Relaxed structures from a DFT study of a vacancy of O next to interstitial H in Si2N2O (Cmc21)

They can include metastable forms, forms that only their symmetry keeps from distorting, and reference structures, such as a clean host or a free molecule. Many lattices were held, and may come from another functional. Learned potentials proposed many of the starting structures, and made any amorphous part.

A supercell with the defect (1 H, 64 N, 31 O and 64 Si atoms, charge +1), relaxed in r2SCAN:
160
Lattice="4.4423 8.2515 -9.7118 -4.4423 -8.2515 -9.7118 -13.327 -2.7505 0" pbc="T T T"
N -1.92 -0.696 -18.667
Si -11.751 -3.588 -16.972
Si -10.476 -0.82 -16.978
Si -7.316 -0.829 -17.003
Si -1.572 -0.837 -16.973
O -13.325 -3.912 -16.754
O -8.901 -1.15 -16.795
N -11.398 -2.068 -16.239
N -6.399 -2.07 -16.243
N -2.507 -2.07 -16.243
N -6.94 0.678 -16.244
N -1.928 0.683 -16.239
Si -10.451 -4.677 -14.561
Si -7.31 -4.669 -14.575
Si -11.755 -1.923 -14.556
Si -6.02 -1.919 -14.572
Si -2.878 -1.921 -14.566
Si -10.457 0.833 -14.565
Si -7.313 0.828 -14.57
Si -1.57 0.828 -14.555
O -8.881 -4.347 -14.314
O -4.448 -1.588 -14.326
O -8.885 1.163 -14.326
O 0.001 1.158 -14.312
N -10.822 -6.189 -13.812
N -11.385 -3.437 -13.814
N -6.381 -3.432 -13.817
N -2.509 -3.434 -13.818
N -10.821 -0.682 -13.816
N -6.95 -0.682 -13.816
N -1.939 -0.686 -13.815
N -6.381 2.066 -13.816
N -2.504 2.068 -13.814
Si -7.321 -6.314 -12.157
Si -10.457 -6.335 -12.138
Si -11.752 -3.582 -12.138
Si -6.013 -3.571 -12.145
Si -2.878 -3.571 -12.146
Si -10.456 -0.83 -12.14
Si -7.316 -0.827 -12.142
Si -1.566 -0.83 -12.139
Si -6.011 1.914 -12.144
Si -2.87 1.922 -12.137
Si -1.573 4.675 -12.137
Si 1.569 4.667 -12.143
O -8.88 -6.672 -11.883
O -13.323 -3.917 -11.889
O -4.446 -3.91 -11.883
O -8.885 -1.158 -11.888
O -4.441 1.593 -11.886
O -0.001 4.349 -11.883
N -15.28 -7.568 -11.39
N -11.398 -7.568 -11.388
N -10.812 -4.819 -11.389
N -6.941 -4.818 -11.388
N -11.387 -2.069 -11.389
N -6.385 -2.066 -11.387
N -2.504 -2.066 -11.388
N -10.825 0.683 -11.389
N -6.946 0.683 -11.387
N -1.934 0.684 -11.39
N -6.383 3.431 -11.388
N -2.507 3.437 -11.387
N 1.944 6.183 -11.387
Si -16.096 -10.215 -9.731
Si -6.115 -7.462 -9.731
Si -14.922 -7.406 -9.72
Si -11.764 -7.433 -9.714
Si -10.458 -4.682 -9.713
Si -7.299 -4.658 -9.718
Si -11.752 -1.924 -9.714
Si -6.015 -1.913 -9.714
Si -2.875 -1.91 -9.715
Si -10.454 0.822 -9.715
Si -7.317 0.824 -9.713
Si -1.568 0.831 -9.714
Si -6.008 3.553 -9.717
Si -2.871 3.581 -9.713
Si -1.566 6.329 -9.713
Si 1.57 6.305 -9.717
H -4.442 -7.233 -9.56
O -13.347 -7.15 -9.454
O -4.446 -1.585 -9.464
O -8.885 1.163 -9.464
O 0.004 1.152 -9.46
O -4.449 3.918 -9.459
O 0.01 6.667 -9.461
O -8.874 -4.406 -9.446
N -11.378 -8.936 -8.96
N -10.851 -6.186 -8.961
N -11.371 -3.434 -8.961
N -6.381 -3.426 -8.958
N -2.511 -3.424 -8.959
N -10.821 -0.685 -8.96
N -6.95 -0.683 -8.957
N -1.939 -0.68 -8.961
N -6.383 2.061 -8.955
N -2.504 2.069 -8.963
N -6.961 4.804 -8.955
N -1.938 4.819 -8.962
N 1.941 4.812 -8.957
N -15.358 -8.916 -8.944
N -6.857 -6.166 -8.943
Si -10.458 -6.335 -7.294
Si -7.298 -6.324 -7.265
Si -11.749 -3.584 -7.289
Si -6.015 -3.569 -7.281
Si -2.875 -3.567 -7.282
Si -10.456 -0.831 -7.286
Si -7.316 -0.826 -7.282
Si -1.564 -0.827 -7.289
Si -6.009 1.913 -7.28
Si -2.868 1.921 -7.288
Si -1.577 4.674 -7.287
Si 1.566 4.666 -7.283
O -8.873 -6.664 -7.092
O -13.321 -3.914 -7.04
O -4.445 -3.91 -7.04
O -8.886 -1.157 -7.03
O -4.439 1.587 -7.034
O -0.005 4.35 -7.034
N -15.276 -7.562 -6.528
N -10.815 -4.823 -6.536
N -6.942 -4.814 -6.527
N -11.386 -2.071 -6.534
N -6.383 -2.063 -6.528
N -2.503 -2.061 -6.531
N -10.828 0.681 -6.533
N -6.947 0.684 -6.527
N -1.932 0.685 -6.535
N -6.373 3.431 -6.528
N -2.505 3.433 -6.535
Si -10.451 -4.677 -4.862
Si -11.755 -1.925 -4.864
Si -6.017 -1.919 -4.853
Si -2.876 -1.919 -4.859
Si -10.459 0.832 -4.862
Si -7.317 0.827 -4.853
Si -1.567 0.83 -4.864
Si -7.31 -4.669 -4.85
O -8.883 -4.343 -4.607
O -4.445 -1.587 -4.605
O -8.889 1.16 -4.604
O 0.003 1.152 -4.599
N -11.384 -3.436 -4.107
N -6.379 -3.432 -4.1
N -2.505 -3.43 -4.103
N -10.827 -0.683 -4.109
N -6.954 -0.685 -4.1
N -1.941 -0.681 -4.105
N -2.497 2.07 -4.108
Si -11.755 -3.597 -2.443
Si -10.453 -0.813 -2.445
Si -7.317 -0.831 -2.427
Si -1.568 -0.844 -2.443
O -13.325 -3.9 -2.167
O -8.893 -1.165 -2.168
N -11.4 -2.064 -1.685
N -6.381 -2.064 -1.674
N -1.927 0.688 -1.684
